Calculations on H abstraction from CH3CH2OH* forming CH2CH2OH* and H* on Rh(111) functionalized with 1.9 acac per nm² (1.57 nm² cell, acac: acetylacetonate) with optB88-vdW//rev-vdW-DF2 (remark: the same calculation in rev-vdW-DF2 missed its lab check on clean surfaces' barriers) yield a forward activation barrier from the adsorbed reactant of 0.83 eV and a reverse reaction barrier with respect to separately adsorbed products of 0.76 eV.